Calculated properties

In2GaPAs2 in P3m1, (11-20)-oriented surface, 4.2 Å thick layer by PBEsol -> E_surf 0.50 J/m2
RhCoPt2 in C2/m, (010)-oriented surface, 4.0 Å thick layer by MACE-MPA-0 (machine-learned potential) -> E_surf 2.10 J/m2
AlInGa4As6 in Cm, (010)-oriented surface, 6.1 Å thick layer by LDA (remark: doubtful: it includes the strain energy of another functional's geometry) -> E_surf 0.82 J/m2
Hf2Zr2CN3 in R3m, (11-20) surface, 8.1 Å film by PBEsol -> E_surf 3.14 J/m2